compound; space group; system; method; remark; result
Zr3S3Se2Te; Cm, No. 8; +1.5% isotropic strain within the (001) plane; DFT (LDA); doubtful: the gap is so narrow that the bands may be crossed or inverted; calculated min. direct gap 0.355 eV
Na2AgBi; Cmcm, No. 63; -; HISS; -; "calculated min. direct gap 1.156 eV; reciprocal of the direction-averaged inverse hole effective mass 0.399 m_e"
B2 barium telluride; -; -0.5% isotropic strain within the (001) plane; AM05; -; calculated min. direct gap 0.931 eV
Al4GaP4As; Imm2, No. 44; -; DFT-HSE06; -; calculated min. direct gap 2.312 eV
ordered In0.5Al0.5Cl3; C2, No. 5; +1% isotropic strain within the (001) plane; HSE06+D3; -; "calculated min. direct gap 5.332 eV; E(ε) − E(0) 0.975 meV per atom; half-trace of the in-plane stress tensor (compression negative) 0.742 GPa"
Sr2CdH6; Fm-3m, No. 225; at the lattice parameters of Ba2CdH6; GW (G0W0 from r2SCAN); -; calculated min. direct gap 2.815 eV
HfSn2O6; P-31m, No. 162; +2.4% strain applied along the [0001] axis; rev-vdW-DF2; -; calculated min. direct gap 2.813 eV
Zn4SSe3; R3m; -; DFT-PBEsol; -; calculated min. direct gap 1.294 eV